crystal  space group  case  experimental value  method  remark  calculated bandgap [eV]
PbSi3C2Ge2  Cm  at 1.5 GPa  -  LDA  -  0.00
C22H10Cl4N2  P-1  at 3 GPa  -  sX-LDA  -  1.60
C2H18CdN2O12S2  P-1  at 1 GPa  -  r2SCAN+rVV10+SOC  -  5.51
stannite Cu2HgSiTe4  I-42m  at 3 GPa  -  r2SCAN0  doubtful: the k-points may have missed a band edge, or a crossing of bands  1.76
inverse trirutile Cr2TeO6  -  antiferromagnetic order between adjacent (100) planes  -  r2SCAN0  -  4.31
FeCoMn  Pnma  -  -  HSE12s  -  0.00
MnPbBaO4  I4mm  -  -  PBEsol  doubtful: it relaxed to a cell whose proportions differ from the given one's by over 8%  0.16
SrAsH  R3m  ε_biax = +0.75% in the (0001) plane  -  PBEsol  -  0.47
TeOBr4  I4/m  lattice parameters set to WOBr4 values  -  rev-vdW-DF2  -  0.00
Al2InP2As  P3m1  -  -  HSE06  -  1.53
cotunnite (PbCl2)  -  -  band gap = 4.86 eV (orthorhombic, 5 K, from n=1 and n=2 excitons, assumed hydrogenic, exciton series)  evGW@r2SCAN  -  5.80
AgCaSb  Pnma  (001)-plane biaxial strain: +1.5%, cell clamped out of plane  -  r2SCAN+D4+SOC  doubtful: the gap is so narrow that the bands may be crossed or inverted  0.13
Ba2ZnMoO6  Fm-3m  -  -  HSEsol  -  3.68
Cd3Zn3Se5Te  P3m1  -  -  WC  -  0.46
NbHfLaO6  P312  -  -  PBEsol  -  3.72
Pb5Zn3Se4Te4  Cm  -  -  HSE12  -  1.37
ScMnF5  C2/c  -  -  HSE06  -  5.55
Ti4S6TeSe  P1  lattice parameters set to Mo4S6TeSe values  -  rev-vdW-DF2  -  0.00
Rb3TeO3F3  R3  lattice parameters set to Cs3TeO3F3 values  -  r2SCAN0  -  5.36
Ru2As2TeSe  P-1  -  -  MS-B86bl  -  0.90
PrSCl  P4/nmm  +1.2% shear deformation between [110] and [001]  -  HSE06  -  1.70
CoTa4W5  P4/mmm  lattice parameters set to Nb5Ta4Co values  -  PBEsol+DMFT  -  0.00
VTe2  Pnnm  lattice parameters set to MnTe2 values  -  r2SCAN  -  0.00
Heusler Fe2MnSi  -  ε_biax = +1.5% in the (001) plane  -  PBEsol+DMFT  -  0.00